DFT results

SrMnZrN$_3$(110) slab (space group P2$_1$/m, no. 11), t$_{film}$ = 9.0 Å
functional: DFT (PBEsol)
electron affinity (EA): 2.87 eV

MgHg$_3$S$_3$Se(11-20) slab (space group R3m, no. 160), t$_{film}$ = 4.2 Å
functional: HISS+SOC
electron affinity (EA): 3.74 eV

Ga$_2$AlBAs$_4$(11-20) slab (space group R3m, no. 160), t$_{film}$ = 3.9 Å
functional: DFT (PBEsol)
electron affinity (EA): 3.89 eV

HgGaTeI (space group P3m1, no. 156), sheet, layer count 2
functional: r²SCAN+rVV10
remark: doubtful
electron affinity (EA): 3.73 eV

SrMgSn(001) slab (space group Pnma, no. 62), t$_{film}$ = 17.5 Å
functional: PBEsol+D3(BJ)
electron affinity (EA): 1.62 eV

GaAlPAs (space group P3m1), (11-20) surface, 7.8 Å film
functional: r2SCAN meta-GGA
electron affinity (EA): 3.84 eV

cadmium metastannate(11-20) slab (space group R3c, no. 161), t$_{film}$ = 5.5 Å
functional: r2SCAN meta-GGA
electron affinity (EA): 5.09 eV

TaGaOCl4 (space group C2), sheet, 2 layers
functional: TM
electron affinity (EA): 4.99 eV